DFT results

With MACE-MPA-0 (machine-learned potential), we obtain for substitutional vanadium on the Ta site in trigonal TaSi3C4 (space group P3m1) (1 in 4) a substitution energy of -0.49 eV.